Simulation summary

When orthorhombic TaRh6Zn5 (space group Cmmm) is calculated with r2SCAN, the average atomic basin volume of tantalum from Bader analysis is 12.0 Å^3, the average atomic basin volume of rhodium from Bader analysis is 16.5 Å^3 and the average atomic basin volume of zinc from Bader analysis is 10.7 Å^3.
When AgMnO3 (space group P-1) is calculated with r2SCAN+U, the elastic constant C44 is 34.3 GPa, the elastic constant C55 is 58.0 GPa, the elastic constant C66 is 69.0 GPa, the elastic constant C14 is 2.3 GPa, the elastic constant C15 is -7.2 GPa and the elastic constant C16 is 18.8 GPa.
When Cu2P2O7 (C2/c) is measured, the density is 4.15 g/cm³. When β-Cu2P2O7 is calculated with r2SCAN, the E above hull is 0.0 meV per atom, the cohesive energy is 4.94 eV/atom and the density ρ is 4.12 g/cc.
We ran r2SCAN+U on rutile MoO2 (space group P42/mnm) and found that its ρλ product along the least favorable axis is 70.4 ×10⁻¹⁶ Ω m² and its current spin polarization is 100 %.
We ran r2SCAN on hexagonal Gd2RhAl3 (space group P63/mmc) and found that its 5d orbital population per Gd atom (occupied states) is 2.2, its gadolinium 5d band centre (filled states only, Fermi level at zero) is -2.17 eV, its 4f orbital population per Gd atom (occupied states) is 7.0, its gadolinium 4f band centre (filled states only, Fermi level at zero) is -5.23 eV, its 4d orbital population per Rh atom (occupied states) is 8.3 and its rhodium 4d band centre (filled states only, Fermi level at zero) is -2.71 eV.
When monoclinic La2ScInO6 (space group P21/c) is calculated with r2SCAN shifted to the HSE06 gap, the direct optical absorption onset E_onset at 1 μm⁻¹ is 6.28 eV, the calculated onset energy in excess of the band gap Eg is 0.35 eV, the direct optical absorption onset E_onset at 10 μm⁻¹ is 6.43 eV, the 589 nm absorption coefficient due to k-conserving transitions is 0.00 per μm and the ideal PCE at 0.5 μm absorber thickness (direct transitions only) is 0.0 %.
When monoclinic CrPSe3S (space group C2/m) is calculated with r2SCAN+rVV10, the average atomic basin volume of chromium from Bader analysis is 10.5 Å^3, the average atomic basin volume of phosphorus from Bader analysis is 13.8 Å^3, the average atomic basin volume of selenium from Bader analysis is 29.6 Å^3 and the average atomic basin volume of sulfur from Bader analysis is 24.5 Å^3.
We ran r2SCAN on Rb3Np(PO4)2 (space group C2/m) and found that its cell volume per atom is 17 Å3/atom.
When orthorhombic Sr6Ca2MnFe7O24 (space group Cmm2) is calculated with HSE06, the calculated electronic band gap is 0.0 eV.
We ran r2SCAN on monoclinic NaVWO6 (space group Cm) and found that its E above hull is 14 meV per atom, its cohesive energy is 5.82 eV/atom, its density ρ is 5.08 g/cc and its DFT+SOC formation energy is -2.397 eV/atom.
We ran r2SCAN on monoclinic BaY2Ge3O10 (space group P21/m) and found that its elastic constant C11 is 160 GPa, its elastic constant C12 is 74.2 GPa, its elastic constant C13 is 66.7 GPa, its elastic constant C22 is 121 GPa, its elastic constant C23 is 63.9 GPa and its elastic constant C33 is 177 GPa.
When Ti3Pd2Zn2 (space group R-3m) is calculated with r2SCAN, the ρλ product along the least favorable axis is 24.3 ×10⁻¹⁶ Ω m².
When tetragonal CuGa2Te4 (space group P-42m) is calculated with r2SCAN+rVV10, the real relative permittivity (n² − k²) at 633 nm is 7.7 and the optical dielectric constant (imaginary part, 633 nm) is 1.8.
We ran r2SCAN on Ti2Ni3Si (space group P63/mmc) and found that its real relative permittivity (n² − k²) at 633 nm is 0.08 and its optical dielectric constant (imaginary part, 633 nm) is 25.
We ran r2SCAN+rVV10 on monoclinic Y4MgSe7 (space group Cm) and found that its K0 is 67 GPa.
We ran r2SCAN on tetragonal YScCu2 (space group P4/mmm) and found that its ρλ product along the least favorable axis is 14.9 ×10⁻¹⁶ Ω m².